First-principles data

compound, symmetry, functional, result
Ti5CrRh4, P4/mmm, r²SCAN, Ti 3d partial density of states at the Fermi level per eV per Ti atom 0.91; Cr 3d partial density of states at the Fermi level per eV per Cr atom 0.62; Rh 4d partial density of states at the Fermi level per eV per Rh atom 0.63
Zr₃Rh₂PdZn₂Al, "Amm2, orthorhombic", r²SCAN, V_zz at the Rh nucleus 14.5 ×10²¹ V/m²; Rh quadrupolar asymmetry parameter η_Q 0.16; V_zz at the Pd nucleus 4.79 ×10²¹ V/m²; Pd quadrupolar asymmetry parameter η_Q 0.71; magnitude of the Pd quadrupole coupling constant 76.5 MHz; highest pure quadrupole resonance frequency of palladium 21.2 MHz
Y₂ScRh₅Si₂, "P4/mbm, tetragonal", r²SCAN, shortest Rh–Si distance 2.39 angstrom; shortest Y–Si distance 2.82 angstrom; shortest Sc–Rh distance 2.84 angstrom
CsTl₂Bi₂Cl₉, "P3̄m1, trigonal", r2SCAN+rVV10, occupied Bi 6s band centre relative to the VBM -9.19 eV; per-atom electron population of the occupied Bi(6p) states 1.9; per-atom electron population of the occupied Cl(3p) states 5.5; occupied Cl 3p band centre relative to the VBM -2.13 eV
HS₂IO₈, "P2₁/c, monoclinic", r2SCAN+rVV10 shifted to the HSE06 gap, refractive index at 589 nm normal to the ab plane 1.63; refractive index n along [010] at λ = 589 nm 1.91; refractive index along the a axis at 589 nm 1.94
ZrCuAgAl, F-43m, r²SCAN, average atomic basin volume of zirconium from Bader analysis 14.2 Å3; average atomic basin volume of copper from Bader analysis 17.6 Å3; average atomic basin volume of silver from Bader analysis 21.6 Å3; average atomic basin volume of aluminum from Bader analysis 12.7 Å3
Nd₃MnBi₅, "P6₃/mcm, hexagonal", r2SCAN+rVV10, V_zz at the Mn nucleus 0.35 ×10²¹ V/m²; Mn quadrupolar asymmetry parameter η_Q 0.00; magnitude of the Mn quadrupole coupling constant 2.77 MHz; highest pure quadrupole resonance frequency of manganese 0.830 MHz
TiV2O4, Fd-3m, r2SCAN+U, maximum local spin magnetic moment μ_spin within a sphere 2.13 μB; ΔE (lowest non-altermagnetic order minus lowest altermagnetic order) -2.7 meV per magnetic atom